First-principles data

| Compound | Symmetry | System | Theory | Remark | Heat of solution from its element [eV] |
|---|---|---|---|---|---|
| Hf3Te2 | I4/mmm | dilute solid solution of vanadium | r2SCAN+rVV10 | it replaces Hf; with a chemical potential of -0.29 eV for the replaced atom | 0.41 |